Calculated properties

distorted bare cubic TaN(100) surface, HfCl4 adsorbed on a full inhibitor layer of butylphosphonic acid (bound by BuPO3H2 → PC4H10O3* + ½ H2; 5.2 per nm²), less one molecule per cell,, A = 1.54 nm² per cell
functional: rev-vdW-DF2//r²SCAN+rVV10
remark: not checked against measurements; its electronic state is in doubt; the adsorbed precursor has a lower state, perhaps behind a barrier; the ideal slab's distortion is peculiar to this cell; the reference layer relaxed to a lower form
energy change on adsorption of the intact molecule (negative if bound): -0.48 eV

amorphous HfO2 surface with an OH density of 6.7 nm⁻², reaction [C4H9S]* + Y(MeCp)3 → MeCp* + [C4H9S]Y(MeCp)2 (Y(MeCp)3 = tris(methylcyclopentadienyl)yttrium) at a full inhibitor layer of butanethiol (bound by BuSH + OH* → C4H9S* + H2O; 3.3 per nm²), 1.19 nm² supercell, gas pressure 10 Pa
functional: transition-state theory on ωB97M-V//r²SCAN+rVV10
remark: not checked against measurements; from a constrained structure, not a true saddle; one patch of a glass that a learned potential made; with estimated vibrations
log10 of the fraction of impinging molecules that react at 250 °C: -9.1

amorphous SiO2 with 4.1 OH per nm², reaction O-[C3H9Si]* + AlHMe2 → O-AlHMe* + [C3H9Si]Me (AlHMe2 = hydridodimethylaluminium) at a full inhibitor layer of (dimethylamino)trimethylsilane (bound by SiMe3(NMe2) + H* → SiC3H9* + C2H7N; 2.8 per nm²), 1.45 nm² cell
functional: rev-vdW-DF2//r²SCAN+rVV10
remark: not checked against measurements; one patch of a glass that a learned potential made; the slab has a lower form
apparent activation energy relative to the separated reactants: 0.71 eV
Ea from the adsorbed state: 1.24 eV
reaction energy before product desorption, relative to the separated reactants: -0.49 eV
overall energy change of reaction from isolated reactants to isolated products: -1.04 eV

β-Si3N4(0001) with 6.0 OH and 6.0 NH per nm², carrying the product of O-H* + RuCpEt(CO)2 → O-Ru(C5H5)(CO)2* + C2H6, reaction Ru(C5H5)(CO)2* + H2 → RuH(C5H5)(CO)2* + H* (with that H on an atom that held the fragment), 1.50 nm² supercell, gas pressure 10 Pa
functional: transition-state theory on optB88-vdW//r²SCAN+rVV10
remark: not checked against measurements; a by-product's leaving isn't counted; a product has no bond to the surface, and might desorb; other bonds change too; the slab has a lower form
base-10 logarithm of the per-site net rate in s⁻¹ at 150 °C, assuming no competing reactions: -13.1
base-10 logarithm of the per-site net rate in s⁻¹ at 250 °C, assuming no competing reactions: -9.9
base-10 logarithm of the per-site net rate in s⁻¹ at 350 °C, assuming no competing reactions: -7.8
base-10 logarithm of the per-site net rate in s⁻¹ at 450 °C, assuming no competing reactions: -7.6

amorphous Al2O3 surface with an OH density of 7.2 nm⁻², reaction C7H5O2* + H* → PhCOOH at a full inhibitor layer of benzoic acid (bound by PhCOOH + OH* → C7H5O2* + H2O; 4.5 per nm²), A = 1.11 nm² per cell
functional: r²SCAN+rVV10
remark: this method missed its lab check on layers' densities and losses; one patch of a glass that a learned potential made; the saddle may be that of another motion; the slab has a lower form
kinetic barrier: 1.22 eV

amorphous WO3 with 4.1 OH per nm² (a model of tungsten's native oxide), carrying the product of O-H* + Ru(dmpd)2 → O-Ru(dmpd)* + Hdmpd, reaction Ru(dmpd)* + H2 → RuH* + Hdmpd, 1.46 nm² cell
functional: r²SCAN+rVV10
remark: one patch of a glass that a learned potential made; the precursor's own reaction is doubtful
Bader partial charge on the reacting Ru atom in the transition-state structure: 0.95 e

disordered RuO2 layer on Ru(0001), with 3.8 OH per nm² (a model of ruthenium's native oxide), reaction O-H* + HfCp(OMe)3 → O-Hf(OMe)3* + CpH (HfCp(OMe)3 = (cyclopentadienyl)trimethoxohafnium), A = 1.57 nm² per cell
functional: r²SCAN+rVV10
remark: one patch of a glass that a learned potential made; other bonds change too
d_Hf-O (new bond, product state): 1.93 Å

hydroxylated wurtzite ZnO(0001), with 5.6 bridging OH per nm², reaction O-H* + RuCp2 → O-Ru(C5H5)* + CpH (RuCp2 = bis(cyclopentadienyl)ruthenium), 1.08 nm² cell, gas at 10 Pa
functional: transition-state theory on rev-vdW-DF2//r²SCAN+rVV10
remark: this method missed its lab check on sticking probabilities; the polar slab has an unscreened field
Arrhenius activation energy Ea with the adsorbed state as initial state, T = 250 °C: 1.64 eV
log k (base 10, k in s⁻¹) for the surface reaction from the adsorbed state at 250 °C: -4.3
log10 of the backward rate constant (s⁻¹) at 250 °C: 9.2
log10 of the fraction of impinging molecules that react at 250 °C: -15.9

clean (110) surface of tungsten, H2O adsorbed on a full inhibitor layer of (diethylamino)trimethylsilane (bound by SiMe3(NEt2) → SiC7H18N* + ½ H2; 2.0 per nm²), A = 1.48 nm² per cell
functional: RPBE//r²SCAN+rVV10
remark: r2SCAN+rVV10 missed its lab check on layers' densities and losses
energy change on adsorption of the intact molecule (negative if bound): 0.39 eV

clean (111) surface of platinum, reaction MoCl5 → MoCl4* + Cl* at a full inhibitor layer of butanal (bound by butanal → C4H7O* + ½ H2; 5.4 per nm²), A = 1.67 nm² per cell
functional: rev-vdW-DF2//r²SCAN+rVV10
remark: not checked against measurements; the adsorbed precursor is ionized, so this holds only at about one per cell; the inhibitors move aside, over an unknown barrier; the reference layer relaxed to a lower form
Ea from the adsorbed state: 1.86 eV

bare TiN(100), reaction Mo(CO)6 → Mo(CO)5* + CO* at a full inhibitor layer of butanal (bound by butanal → C4H7O* + ½ H2; 5.6 per nm²), 1.78 nm² cell
functional: rev-vdW-DF2//r²SCAN+rVV10
remark: not checked against measurements; from a constrained structure, not a true saddle
apparent activation energy relative to the separated reactants: 1.85 eV
Ea from the adsorbed state: 2.30 eV
ΔETS, inhibited minus uninhibited surface, each at its best site: 2.43 eV

clean (0001) surface of ruthenium, reaction C5H14NSi* → CH2* + C4H12NSi* at a full inhibitor layer of (dimethylamino)trimethylsilane (bound by SiMe3(NMe2) → SiC5H14N* + ½ H2; 1.9 per nm²), A = 1.57 nm² per cell
functional: transition-state theory on r²SCAN+rVV10
remark: this method missed its lab check on layers' densities and losses; a lower path may exist; with estimated vibrations
Arrhenius activation energy for the forward reaction (250 °C): 0.24 eV
logarithmic forward prefactor log10(νf/s⁻¹) at 250 °C: 12.9
log10 k_fwd (k_fwd in s⁻¹) at 250 °C: 10.6
lg(rf / s⁻¹) per site, reverse reaction excluded, T = 250 °C: 10.6

clean (111) surface of rhodium, reaction Hf(NMe2)4 → C8H23HfN4* + H* (by C-H scission; Hf(NMe2)4 = tetrakis(dimethylamido)hafnium) at a full inhibitor layer of aniline (bound by aniline → C6H6N* + ½ H2; 3.0 per nm²), less one molecule per cell,, A = 0.99 nm² per cell
functional: optB88-vdW//r²SCAN+rVV10
remark: not checked against measurements; its electronic state is in doubt; r2SCAN+rVV10's magnetism here may be an artefact
apparent activation energy relative to the separated reactants: -1.07 eV
Ea from the adsorbed state: 0.40 eV
ΔETS, inhibited minus uninhibited surface, each at its best site: 1.73 eV
reaction energy before product desorption, relative to the separated reactants: -1.63 eV

unpassivated (010)-oriented NiSi (Pnma axes, with b the smallest lattice constant), tetrakis(dimethylamido)hafnium adsorbed on a full inhibitor layer of butanethiol (bound by BuSH → C4H9S* + H*; 4.4 per nm²), A = 1.13 nm² per cell
functional: r²SCAN+rVV10
remark: crowded by its periodic images; the slab has a lower form
smallest adsorbate–inhibitor H–H separation: 2.18 Å
z-position of the precursor Hf relative to the top heavy atom of the undisturbed layer: 2.4 Å
sum of the Bader net atomic charges over the adsorbed molecule: 0.02 e

amorphous MoO3 with 4.1 OH per nm² (a model of molybdenum's native oxide), reaction O-[C4H12NSi]* + Hf(NMe2)4 → O-Hf(NMe2)3* + [C4H12NSi]NMe2 (Hf(NMe2)4 = tetrakis(dimethylamido)hafnium) at a full inhibitor layer of bis(dimethylamino)dimethylsilane (bound by SiMe2(NMe2)2 + H* → SiC4H12N* + C2H7N; 2.0 per nm²), less one molecule per cell,, 1.46 nm² cell, gas at 10 Pa
functional: transition-state theory on rev-vdW-DF2//r²SCAN+rVV10
remark: not checked against measurements; a structure isn't fully relaxed; from a constrained structure, not a true saddle; its electronic state is in doubt; may be too low, as electrons probably enter the slab's coarsely sampled conduction band; one patch of a glass that a learned potential made; with estimated vibrations
log k (base 10, k in s⁻¹) for the surface reaction from the adsorbed state at 250 °C: -5.1

clean (110) surface of molybdenum, tris(tert-butoxy)(hydroxy)silane adsorbed on a full inhibitor layer of aniline (bound by aniline → C6H6N* + ½ H2; 2.6 per nm²), less one molecule per cell,, 1.54 nm² supercell, gas pressure 10 Pa
functional: transition-state theory on r²SCAN+rVV10
remark: not checked against measurements; with estimated vibrations
log₁₀ of the equilibrium fractional surface coverage of the undissociated molecule at 250 °C, reactions excluded: -2.6

CoSi2(111) terminating in a Si-Co-Si sandwich layer, without adsorbates, reaction Ru(tmm)(CO)3 → Ru(tmm)(CO)2* + CO* (Ru(tmm)(CO)3 = tricarbonyl(trimethylenemethane)ruthenium) at a full inhibitor layer of (dimethylamino)trimethylsilane (bound by SiMe3(NMe2) → SiC5H14N* + H*; 2.7 per nm²), A = 1.10 nm² per cell
functional: r²SCAN+rVV10
remark: not checked against measurements; a higher saddle may lie on the way; a spectator ligand has slipped on or left its metal; from a constrained structure, not a true saddle; the top may be a constrained point on the way into the layer
apparent activation energy relative to the separated reactants: 1.36 eV
Ea from the adsorbed state: 1.85 eV
ΔETS, inhibited minus uninhibited surface, each at its best site: 3.35 eV

hydroxylated monoclinic ZrO2(-111), with 4.5 bridging OH per nm², reaction [C4H10O3P]H* + Hf(NMe2)4 → [C4H10O3P]Hf(NMe2)3* + HNMe2 (Hf(NMe2)4 = tetrakis(dimethylamido)hafnium) at a full inhibitor layer of butylphosphonic acid (bound by BuPO3H2 + OH* → PC4H10O3* + H2O; 4.5 per nm²), less one molecule per cell,, 1.33 nm² cell, gas at 10 Pa
functional: transition-state theory on rev-vdW-DF2//r²SCAN+rVV10
remark: not checked against measurements; a chelated product may be lower; the reference layer relaxed to a lower form; the top may be a constrained point on the way into the layer; with estimated vibrations
log10 of the backward rate constant (s⁻¹) at 250 °C: 2.9

clean (111) surface of iridium, reaction HfCp(NMe2)3 → C11H22HfN3* + H* (by C-H scission; HfCp(NMe2)3 = (cyclopentadienyl)tris(dimethylamido)hafnium), 1.02 nm² supercell, gas pressure 10 Pa
functional: transition-state theory on r²SCAN+rVV10
remark: this method missed its lab check on sticking probabilities; assumes that the H is carried off; crowded by its periodic images; the adsorbed molecule has a nearly broken bond
base-10 logarithm of the per-site net rate in s⁻¹ at 150 °C, assuming no competing reactions: 2.3
base-10 logarithm of the per-site net rate in s⁻¹ at 250 °C, assuming no competing reactions: 3.9
base-10 logarithm of the per-site net rate in s⁻¹ at 350 °C, assuming no competing reactions: 4.0
base-10 logarithm of the per-site net rate in s⁻¹ at 450 °C, assuming no competing reactions: 4.0

clean (111) surface of copper, reaction Ru(PhEt)(Et-chd) → Ru(PhEt)* + Et-chd* (Ru(PhEt)(Et-chd) = (1-ethyl-1,4-cyclohexadiene)(ethylbenzene)ruthenium) at a full inhibitor layer of acetylacetone (enol) (bound by Hacac → C5H7O2* + ½ H2; 2.7 per nm²), A = 1.48 nm² per cell
functional: rev-vdW-DF2//r²SCAN+rVV10
remark: not checked against measurements; a spectator ligand has slipped on or left its metal; an unconfirmed saddle; the inhibitors move aside, over an unknown barrier
apparent activation energy relative to the separated reactants: 2.15 eV
Ea from the adsorbed state: 2.80 eV
ΔETS, inhibited minus uninhibited surface, each at its best site: 1.93 eV

amorphous InGaZnO4 with 6.9 OH per nm², methoxo(methyl)bis(methylcyclopentadienyl)hafnium adsorbed, 1.16 nm² cell
functional: HSE06-D3(BJ)//r²SCAN+rVV10
remark: not checked against measurements; one patch of a glass that a learned potential made; the slab has a lower form
energy change on adsorption of the intact molecule (negative if bound): -1.66 eV

wurtzite CoO(0001) with 5.7 bridging OH per nm² (a model of cobalt's native oxide), H2O adsorbed on a full inhibitor layer of (dimethylamino)trimethylsilane (bound by SiMe3(NMe2) + H* → SiC3H9* + C2H7N; 2.8 per nm²), 1.40 nm² cell
functional: transition-state theory on HSE06-D3(BJ)//r²SCAN+rVV10
remark: r2SCAN+rVV10 missed its lab check on layers' densities and losses; includes a rearrangement of the surface
Arrhenius E_des for intact molecular desorption at 250 °C: 0.44 eV
log10 of the rate constant for non-dissociative desorption in s⁻¹ at 150 °C: 11.8
log10 of the rate constant for non-dissociative desorption in s⁻¹ at 250 °C: 12.8

bare Co(0001), reaction [C4H9S]* + CoCp(CO)2 → [C4H9S]Co(C5H5)(CO)* + CO (CoCp(CO)2 = dicarbonyl(cyclopentadienyl)cobalt) at a full inhibitor layer of butanethiol (bound by BuSH → C4H9S* + ½ H2; 6.1 per nm²), 1.47 nm² cell
functional: r²SCAN+rVV10
remark: not checked against measurements; from a constrained structure, not a true saddle
apparent activation energy relative to the separated reactants: 4.11 eV
Ea from the adsorbed state: 4.47 eV

amorphous Ta2O5 surface with an OH density of 4.7 nm⁻², reaction Ru(tmm)(CO)3 → Ru(tmm)(CO)2* + CO (Ru(tmm)(CO)3 = tricarbonyl(trimethylenemethane)ruthenium) at a full inhibitor layer of butylphosphonic acid (bound by BuPO3H2 + OH* → PC4H10O3* + H2O; 4.7 per nm²), A = 1.27 nm² per cell
functional: r²SCAN+rVV10
remark: not checked against measurements; a structure isn't fully relaxed; from a constrained structure, not a true saddle; one patch of a glass that a learned potential made; other bonds change too; the inhibitors move aside, over an unknown barrier; the slab has a lower form
apparent activation energy relative to the separated reactants: 9.21 eV
Ea from the adsorbed state: 9.76 eV
ΔETS, inhibited minus uninhibited surface, each at its best site: 8.52 eV

Si0.5Ge0.5(100), with OH on each dimer's Si and H on its Ge, on alternate sides of the row versus amorphous SiO2 with 4.1 OH per nm², initial uptake of tricarbonyl(trimethylenemethane)ruthenium with no inhibitor, precursor gas at 10 Pa
functional: transition-state theory on HSE06-D3(BJ)//r²SCAN+rVV10 (no better than guessing on published processes)
remark: r2SCAN+rVV10 missed its lab check on sticking probabilities; first steps on ideal surfaces, not a film's selectivity; one patch of a glass that a learned potential made; the limits are for a further step that takes 1 s or no time; the reference surface relaxed to a lower form; the slab has a lower form; this approach missed its lab check on selectivity; uptake on hydroxylated SiGe is rough
lower limit of log10 of the uptake rate on hydroxylated SiGe over that on SiO2 (250 °C): -6.3
lower limit of log10 of the uptake rate on hydroxylated SiGe over that on SiO2 (350 °C): -6.5
upper limit of log10 of the uptake rate on hydroxylated SiGe over that on SiO2 (250 °C): -1.2
upper limit of log10 of the uptake rate on hydroxylated SiGe over that on SiO2 (350 °C): 1.0